B4N2PAs (R3m), -1.5% uniaxial strain along [0001], other dimensions held by GGA-PBEsol -> density of states within about 0.2 eV of the Fermi level 0.037 states/eV per atom, energy relative to the unstrained cell 3.668 meV/atom, uniaxial stress, positive in tension -8.828 GPa
tetragonal NbTiN (P4/nmm, no. 129) by optB86b-vdW -> density of states within about 0.2 eV of the Fermi level 0.529 states/eV per atom
Heusler AlNi₂Mn by TPSS -> density of states within about 0.2 eV of the Fermi level 0.665 states/eV per atom, mean Fermi velocity 4.342 10⁵ m/s, spin polarisation near the Fermi level -36.36 %, largest spin moment on one atom 3.393 μB
orthorhombic RhV (Cmmm, no. 65), +1.6% strain along the [001] axis, no transverse cell relaxation by GGA-PBEsol -> density of states within about 0.2 eV of the Fermi level 0.836 states/eV per atom, mean Fermi velocity 2.598 10⁵ m/s, energy relative to the unstrained cell 4.287 meV/atom, uniaxial stress, positive in tension 6.409 GPa
trigonal MoHfTa₂P₄ (P3m1, no. 156), constrained to the Ta₂NbMoP₄ lattice by vdW-DF3-opt1 -> density of states within about 0.2 eV of the Fermi level 0.277 states/eV per atom
orthorhombic Rh₂Ni₃La (Cmmm, no. 65) by GGA-PBEsol -> density of states within about 0.2 eV of the Fermi level 1.050 states/eV per atom, Drude plasma energy (mean over directions) 4.168 eV, resistivity times mean free path, ρλ (mean over directions) 9.378 10⁻¹⁶ Ω m²
rhombohedral SnCu₂Sb (R3̄m, no. 166), constrained to the Au₂SnSb lattice by r²SCAN -> density of states within about 0.2 eV of the Fermi level 0.480 states/eV per atom, mean Fermi velocity 8.615 10⁵ m/s, Drude plasma energy (mean over directions) 7.055 eV, Drude plasma energy (in the basal plane) 7.619 eV, Drude plasma energy (along c) 5.763 eV, resistivity times mean free path, ρλ (mean over directions) 9.911 10⁻¹⁶ Ω m²
tetragonal AlCuTa (I4mm, no. 107) by MS1 -> density of states within about 0.2 eV of the Fermi level 0.401 states/eV per atom, mean Fermi velocity 5.321 10⁵ m/s
trigonal MoNbSSe₃ (P3m1, no. 156) by HSE06+D3(BJ) -> density of states within about 0.2 eV of the Fermi level 0.345 states/eV per atom
trigonal diniobium carbide (P3̄m1, no. 164), biaxially strained by +2.4% in the (101̄0) plane by HISS -> density of states within about 0.2 eV of the Fermi level 0.192 states/eV per atom, mean Fermi velocity 4.264 10⁵ m/s, energy relative to the unstrained cell 20.49 meV/atom, mean in-plane stress, positive in tension 10.76 GPa
B2 CoTi, biaxially strained by +3% in the (110) plane by GGA-PBEsol -> density of states within about 0.2 eV of the Fermi level 1.117 states/eV per atom, mean Fermi velocity 3.125 10⁵ m/s, spin polarisation near the Fermi level 15.95 %, largest spin moment on one atom 0.772 μB, energy relative to the unstrained cell 18.68 meV/atom, mean in-plane stress, positive in tension 7.051 GPa
trigonal GaAl₂PBi₂ (P3m1, no. 156) by HSE -> density of states within about 0.2 eV of the Fermi level 0.047 states/eV per atom
half-Heusler PtMgSb by r²SCAN -> density of states within about 0.2 eV of the Fermi level 0.392 states/eV per atom, mean Fermi velocity 8.480 10⁵ m/s, Drude plasma energy (mean over directions) 6.269 eV, resistivity times mean free path, ρλ (mean over directions) 11.48 10⁻¹⁶ Ω m²
monoclinic ruthenium aluminide (Pm, no. 6) by GGA-PBEsol -> density of states within about 0.2 eV of the Fermi level 0.631 states/eV per atom
tetragonal Al₆MoZr (P4/mmm, no. 123) by HSE -> density of states within about 0.2 eV of the Fermi level 0.170 states/eV per atom
hexagonal AlPtTi (P6₃/mmc, no. 194), +2.4% strain applied along the [112̄0] axis by r2SCAN+SOC -> density of states within about 0.2 eV of the Fermi level 0.612 states/eV per atom
orthorhombic Sc₃Se₂S (Immm, no. 71), +1% strain applied along the [001] axis by MS0 -> density of states within about 0.2 eV of the Fermi level 0.511 states/eV per atom, energy relative to the unstrained cell 0.459 meV/atom, uniaxial stress, positive in tension 1.040 GPa
tetragonal BiZrY (I4/mmm, no. 139) by WC -> density of states within about 0.2 eV of the Fermi level 0.939 states/eV per atom
WMo3N4 (P3m1) by optB88-vdW -> density of states within about 0.2 eV of the Fermi level 0.667 states/eV per atom
monoclinic Ta₆O (C2/m, no. 12) by GGA-PBEsol -> density of states within about 0.2 eV of the Fermi level 0.520 states/eV per atom
MoAl (P4/nmm) by HSE -> density of states within about 0.2 eV of the Fermi level 0.357 states/eV per atom, mean Fermi velocity 5.927 10⁵ m/s
orthorhombic Rh₄Ti₂SiGe (Cmmm, no. 65), biaxially strained by +0.75% in the (001) plane by GGA-PBEsol -> density of states within about 0.2 eV of the Fermi level 0.455 states/eV per atom, energy relative to the unstrained cell 2.322 meV/atom, mean in-plane stress, positive in tension 3.599 GPa
cubic ZnAgPd₂ (Fm3̄m, no. 225), at p = 4 GPa by r²SCAN -> density of states within about 0.2 eV of the Fermi level 0.177 states/eV per atom, mean Fermi velocity 10.02 10⁵ m/s
Ta4GaGeC2 (P-6m2) by HSE -> density of states within about 0.2 eV of the Fermi level 0.302 states/eV per atom